Calculated properties

* Ir2Rh, (001) film, about 11 Å thick, with Ag for the outermost Rh: r²SCAN density of states within about 0.2 eV of the Fermi level 1.230 states/eV per atom
* intermetallic La4Ni3PdZn2 in Cm: PBEsol longitudinal speed of sound in a polycrystal 3.744 km/s, transverse speed of sound in a polycrystal 1.682 km/s, elastic Debye temperature 207.4 K
* BaPdZn2 in R3m: r²SCAN+SOC density of states within about 0.4 eV of the Fermi level 0.512 states/eV per atom
* cobalt palladium hafnium germanide (CoPd5HfGe4) in Amm2: HISS computed band gap 0.00 eV
* intermetallic Ir4Co(110) in I4/m, 4.2 Å thick film: PBEsol surface energy 3.56 J/m2
* intermetallic Sc6ZnIn in P4/mmm, Cd_Zn defect, 1 of 4 replaced: r²SCAN+SOC density of states within about 0.4 eV of the Fermi level 1.336 states/eV per atom
* intermetallic NiCu2In in P4/mmm, Cd_In defect, 1 of 8 replaced: HSE06 density of states within about 0.4 eV of the Fermi level 0.344 states/eV per atom
* indium gallium telluride (InGaTe) in P3m1: HSE06 (remark: doubtful: it includes the strain energy of another functional's geometry) formation energy -0.18 eV/atom